| crystal | case | method | remark | result |
|---|---|---|---|---|
| Si(110), with one H on each top Si atom | etch step (*Si)(*SiH)SiCl2 + Cl2(g) → (*SiH)SiCl3 + *SiCl (Cl2 breaking the Si-Si back bond; once the site has reacted with 1 HCl), 1.25 nm² cell | transition-state theory on HSE06-D3(BJ)//r2SCAN+rVV10 with a ωB97M-V cluster correction | r2SCAN+rVV10 missed its lab check on barriers; a lower path may exist | log10 of the reaction rate per free site in s⁻¹ from the gas phase at 1 Torr and 25 °C -17.5; log10 of the reaction rate per free site in s⁻¹ from the gas phase at 1 Torr and 250 °C -8.9; log10 of the reaction rate per free site in s⁻¹ from the gas phase at 1 Torr and 600 °C -4.2; log10 k (k in s⁻¹, reaction from the adsorbed state, 25 °C) -11.2; log10 k (k in s⁻¹, reaction from the adsorbed state, 250 °C) -1.3 |
| SiO2(101) surface (α-cristobalite) bearing 4.9 OH/nm² as single silanols | reaction O-WCl4* + GeH4 → O-WHCl3* + GeH3Cl (ligand swap with a co-reactant; following O-H* + WCl5 → O-WCl4* + HCl; the grafted W is bonded to one O and one OH of the surface), slab model with a 1.63 nm² lateral cell | transition-state theory on r2SCAN+rVV10 | not checked against measurements | log10 of the reaction rate per free site in s⁻¹ from the gas at 1 Torr and 100 °C -7.2; log10 of the reaction rate per free site in s⁻¹ from the gas at 1 Torr and 200 °C -5.0; log10 of the reaction rate per free site in s⁻¹ from the gas at 1 Torr and 300 °C -3.6; log10 of the reaction rate per free site in s⁻¹ from the gas at 1 Torr and 400 °C -2.5; log10 of the surface reaction rate constant in s⁻¹, starting from the adsorbed state, at 100 °C -0.8; log10 of the surface reaction rate constant in s⁻¹, starting from the adsorbed state, at 200 °C 1.9 |